{"formula": "Ru substituting for Al at the Σ5 (310)[001] symmetric tilt grain boundary in L12 Al3Sc", "case": "0.95 solute atoms per nm²", "xc": "r²SCAN", "remark": "not checked against measurements", "E_seg at the most stable site vs. the same site type in bulk Al₃Sc (negative if bound) [eV]": -1.64}